DFT results

1. the aqueous cleavage of the Hf-O bond of Hf(OH)2F-OHf(OH)3 (a cluster model of HfO2) by OH⁻, 3 further explicit waters, etchant at 1 mol/L, hydrolysis: ωB97M-V/C-PCM//B3LYP-D4 (remark: this method missed its lab check; the change with temperature is unreliable; the metal has fewer neighbors than in many solids, so may react far more easily than its film; the metal may hold too few waters; ωB97M-V's barriers on metals are below measured ones; forms with a further bridge, which can be much lower, were left out) log10(k_Eyring/s⁻¹) per bond at 80 °C with 1 mol/L etchant 3.5
2. aqueous oxidation of the Si-Si bond of Si(OH)3-SiH3 (a cluster model of silicon) by H2O2 with H3O⁺, 3 extra explicit H2O, preassociated etchant at 1 mol/L, multistep oxidation: LC-ωPBE-D3(BJ)/SMD//B3LYP-D4 (remark: this method missed its lab check; the change with temperature is unreliable) log10(k_Eyring/s⁻¹) per bond at 80 °C with 1 mol/L pre-associated etchant -4.6
3. aqueous cleavage of the Si-O bond of SiF2-O in the ring SiF2O(SiH2O)4 (a cluster model of SiO2) by HF, associative attack at 1 molar etchant, with 3 more water molecules included explicitly: LC-ωPBE-D3(BJ)/SMD//B3LYP-D4 (remark: this method missed its lab check; the change with temperature is unreliable) log10(k_Eyring/s⁻¹) per bond at 80 °C with 1 mol/L etchant 4.1
4. the aqueous cleavage of the Zr-O bond of ZrF3-OZr(OH)3 (a cluster model of ZrO2) by acid hydrolysis with H3O⁺, 3 further explicit waters, etchant at 1 mol/L, hydrolysis: LC-ωPBE-D3(BJ)/SMD//B3LYP-D4 (remark: this method missed its lab check; the change with temperature is unreliable; the metal has fewer neighbors than in many solids, so may react far more easily than its film; the metal may hold too few waters; ωB97M-V's barriers on metals are below measured ones; forms with a further bridge, which can be much lower, were left out) log10(k_Eyring/s⁻¹) per bond at 80 °C with 1 mol/L etchant 5.3, log10(k_Eyring/s⁻¹) per bond at 160 °C with 1 mol/L etchant 7.0
5. aqueous Sn-O scission with OH⁻ as the etching species (Sn(OH)3-OSn(OH)3 cluster for SnO2), no further explicit waters, etchant at 1 mol/L, hydrolysis: PBE0-D3(BJ)/SMD//B3LYP-D4 (remark: this method missed its lab check; the change with temperature is unreliable; the metal has fewer neighbors than in many solids, so may react far more easily than its film; the metal may hold too few waters; with so few waters the separated reactants lie too high, so the etchant seems too reactive; ωB97M-V's barriers on metals are below measured ones; forms with a further bridge, which can be much lower, were left out) log10(k_Eyring/s⁻¹) per bond at 80 °C with 1 mol/L etchant -0.8
6. acid-hydrolytic rupture of the Si–N linkage of Si(NH2)3-N(SiH3)2 (a molecular model of silicon nitride) by H3O⁺ in aqueous media, associative attack at 1 molar etchant, with 3 more water molecules included explicitly: PBE0-D3(BJ)/SMD//B3LYP-D4 (remark: this method missed its lab check; the change with temperature is unreliable; probably overstates the barrier, as another protonated group would leave first; ωB97M-V's Si-N barriers are far below those from measured etch rates) log10(k_Eyring/s⁻¹) per bond at 80 °C with 1 mol/L etchant 1.7, log10(k_Eyring/s⁻¹) per bond at 160 °C with 1 mol/L etchant 3.5
7. aqueous Ta-O scission with OH⁻ as the etching species (TaO(OH)2-OTaO(OH)2 cluster for Ta2O5), hydrolysis reaction, 3 additional explicit waters, etchant concentration 1 mol/L: PBE0-D3(BJ)/SMD//B3LYP-D4 (remark: this method missed its lab check; the change with temperature is unreliable; the metal has fewer neighbors than in many solids, so may react far more easily than its film; the metal may hold too few waters; ωB97M-V's barriers on metals are below measured ones; forms with a further bridge, which can be much lower, were left out) log10(k_Eyring/s⁻¹) per bond at 80 °C with 1 mol/L etchant 3.3
8. the aqueous oxidation of the Ge-Si bond of GeH(GeH3)2-SiH3 (a cluster model of SiGe) by HO2⁻, 3 further explicit waters, etchant at 1 mol/L, multistep oxidation: ωB97M-V/C-PCM//B3LYP-D4 (remark: this method missed its lab check; the change with temperature is unreliable; ωB97M-V's barriers for Ge and SiGe are far above those from measured etch rates) log10(k_Eyring/s⁻¹) per bond at 80 °C with 1 mol/L etchant 6.8
9. the aqueous cleavage of the In-O bond of In(OH)2(H2O)-OGa(OH)2(H2O) (a cluster model of an oxide of In, Ga, Zn or Sn, such as IGZO or ITO) by oxalic acid, 3 further explicit waters, etchant at 1 mol/L, a path on which the metal first binds the new group: PBE0-D3(BJ)/SMD//B3LYP-D4 (remark: this method missed its lab check; the change with temperature is unreliable; the metal has fewer neighbors than in many solids, so may react far more easily than its film; the metal may hold too few waters; ωB97M-V's barriers on metals are below measured ones; forms with a further bridge, which can be much lower, were left out) log10(k_Eyring/s⁻¹) per bond at 80 °C with 1 mol/L etchant 3.2
10. the aqueous cleavage of the P-O bond of [PH(O)2-OCH2CH3]⁻ by acid hydrolysis with H3O⁺, 3 further explicit waters, etchant at 1 mol/L, direct path with no adduct: ωB97M-V/C-PCM//B3LYP-D4 (remark: this method missed its lab check; the change with temperature is unreliable) log10(k_Eyring/s⁻¹) per bond at 80 °C with 1 mol/L etchant -1.9, log10(k_Eyring/s⁻¹) per bond at 160 °C with 1 mol/L etchant -0.4
11. Ge–Si bond oxidation in Ge(GeH3)(SiH3)(OH)-SiH3 (SiGe model cluster) by aqueous HO2⁻, 1 M etchant, +3 explicit H2O, multi-step oxidation: PBE0-D3(BJ)/SMD//B3LYP-D4 (remark: this method missed its lab check; the change with temperature is unreliable; ωB97M-V's barriers for Ge and SiGe are far above those from measured etch rates) log10(k_Eyring/s⁻¹) per bond at 80 °C with 1 mol/L etchant 5.6
12. hydrolytic cleavage of the tin–oxygen bond of the SnO2 model compound Sn(OH)3-OSn(OH)3 by H3O⁺ in aqueous acid, hydrolysis reaction, 4 additional explicit waters, etchant concentration 1 mol/L: LC-ωPBE-D3(BJ)/SMD//B3LYP-D4 (remark: this method missed its lab check; the change with temperature is unreliable; the metal has fewer neighbors than in many solids, so may react far more easily than its film; the metal may hold too few waters; ωB97M-V's barriers on metals are below measured ones; forms with a further bridge, which can be much lower, were left out) log10(k_Eyring/s⁻¹) per bond at 80 °C with 1 mol/L etchant 6.2, log10(k_Eyring/s⁻¹) per bond at 160 °C with 1 mol/L etchant 7.4
13. cleavage of the Si–F bond by water, assisted by HF, in the SiH(SiH3)2–F cluster model of halogen-etched silicon in aqueous solution, 1 M etchant, +3 explicit H2O, direct reaction, no adduct formed: LC-ωPBE-D3(BJ)/SMD//B3LYP-D4 (remark: this method missed its lab check; the change with temperature is unreliable) log10(k_Eyring/s⁻¹) per bond at 80 °C with 1 mol/L etchant 1.9
14. aqueous Si(OH)F2-H + OH⁻ reaction (Si-H bond broken), associative attack at 1 molar etchant, with 3 more water molecules included explicitly: LC-ωPBE-D3(BJ)/SMD//B3LYP-D4 (remark: this method missed its lab check; the change with temperature is unreliable) log10(k_Eyring/s⁻¹) per bond at 80 °C with 1 mol/L etchant 1.8
15. hydrolytic cleavage of the aluminum–nitrogen bond of the AlN model compound Al(OH)2(H2O)-NHAl(OH)2(H2O) by H3O⁺ in aqueous acid, hydrolysis reaction, 3 additional explicit waters, etchant concentration 1 mol/L: ωB97M-V/C-PCM//B3LYP-D4 (remark: this method missed its lab check; the change with temperature is unreliable; the metal has fewer neighbors than in many solids, so may react far more easily than its film; the metal may hold too few waters; ωB97M-V's barriers on metals are below measured ones; forms with a further bridge, which can be much lower, were left out) log10(k_Eyring/s⁻¹) per bond at 80 °C with 1 mol/L etchant 5.2, log10(k_Eyring/s⁻¹) per bond at 160 °C with 1 mol/L etchant 6.7
16. aqueous cleavage of the Ti-O bond of Ti(OH)3-OSi(OH)3 (a cluster model of a silicate of Ti) by water, pure-water hydrolysis, 3 explicit water molecules added: PBE0-D3(BJ)/SMD//B3LYP-D4 (remark: this method missed its lab check; the change with temperature is unreliable; the metal has fewer neighbors than in many solids, so may react far more easily than its film; the metal may hold too few waters; ωB97M-V's barriers on metals are below measured ones; forms with a further bridge, which can be much lower, were left out) log10 of the Eyring rate constant per bond (s⁻¹) in pure water at 80 °C 7.3, log10 of the Eyring rate constant per bond (s⁻¹) in pure water at 160 °C 6.5
17. the aqueous oxidation of the Si-H bond of Si(SiH3)(SnH3)(OH)-H (a cluster model of SiGeSn) by peracetic acid, 3 further explicit waters, etchant at 1 mol/L, multistep oxidation: r²SCAN-D4/SMD//B3LYP-D4 (remark: this method missed its lab check; the change with temperature is unreliable) log10(k_Eyring/s⁻¹) per bond at 80 °C with 1 mol/L etchant 2.8
18. neutral Ga–Sb bond hydrolysis in GaCl2(H2O)–SbH2 (GaSb cluster model) in water, pure-water hydrolysis, 3 explicit water molecules added: r²SCAN-D4/SMD//B3LYP-D4 (remark: this method missed its lab check; the change with temperature is unreliable; the metal has fewer neighbors than in many solids, so may react far more easily than its film; the metal may hold too few waters; ωB97M-V's barriers on metals are below measured ones) log10 of the Eyring rate constant per bond (s⁻¹) in pure water at 80 °C 0.0, log10 of the Eyring rate constant per bond (s⁻¹) in pure water at 160 °C 1.0
19. aqueous cleavage of the Ti-N bond of Ti(OH)3-NHTi(OH)3 (a cluster model of the oxidised surface of a nitride of Ti) by oxalic acid, 1 M etchant, 3 more waters treated explicitly, bond from the metal to the incoming group forms first: r²SCAN-D4/SMD//B3LYP-D4 (remark: this method missed its lab check; the change with temperature is unreliable; rough, as its top isn't a saddle; the metal has fewer neighbors than in many solids, so may react far more easily than its film; the metal may hold too few waters; ωB97M-V's barriers on metals are below measured ones; forms with a further bridge, which can be much lower, were left out) log10(k_Eyring/s⁻¹) per bond at 80 °C with 1 mol/L etchant 3.5
20. the aqueous cleavage of the Si-Ge bond of SiH2(GeH3)-GeH3 (a cluster model of SiGe) by HF, 3 further explicit waters, etchant at 1 mol/L, associative path: ωB97M-V/C-PCM//B3LYP-D4 (remark: this method missed its lab check; the change with temperature is unreliable; ωB97M-V's barriers for Ge and SiGe are far above those from measured etch rates) log10(k_Eyring/s⁻¹) per bond at 80 °C with 1 mol/L etchant -4.4
21. the aqueous cleavage of the Si-O bond of Si(OSiH3)3-OH (a cluster model of SiO2) by H2SO4, 3 further explicit waters, etchant at 1 mol/L, its parts already together, associative path: LC-ωPBE-D3(BJ)/SMD//B3LYP-D4 (remark: this method missed its lab check; the change with temperature is unreliable) log10(k_Eyring/s⁻¹) per bond at 80 °C with 1 mol/L pre-associated etchant 0.1, log10(k_Eyring/s⁻¹) per bond at 160 °C with 1 mol/L pre-associated etchant 0.5
22. cleavage of the germanium–hydrogen bond by aqueous F⁻ in germanium modeled as a GeH(GeH3)2–H cluster, 1 M etchant, +2 explicit H2O, direct reaction, no adduct formed: PBE0-D3(BJ)/SMD//B3LYP-D4 (remark: this method missed its lab check; the change with temperature is unreliable; ωB97M-V's barriers for Ge and SiGe are far above those from measured etch rates) log10(k_Eyring/s⁻¹) per bond at 80 °C with 1 mol/L etchant -12.1
23. aqueous oxidation of the Si-H bond of SiH-H on an edge of a ten-atom cage cut from silicon and capped with H, as on a (100) face (a cluster model of silicon) by H2O2, 1 M etchant, +3 explicit H2O, multi-step oxidation: ωB97M-V/C-PCM//B3LYP-D4 (remark: this method missed its lab check; the change with temperature is unreliable) log10(k_Eyring/s⁻¹) per bond at 80 °C with 1 mol/L etchant -9.8
24. aqueous Si-Si cleavage reaction between HF and the SiH2(OH)-SiH2SiH3 cluster model of silicon, associative attack at 1 molar etchant, with 3 more water molecules included explicitly: DLPNO-CCSD(T)/CBS//B3LYP-D4 plus ωB97M-V/SMD solvation (remark: this method missed its lab check; the change with temperature is unreliable) log10(k_Eyring/s⁻¹) per bond at 80 °C with 1 mol/L etchant -1.4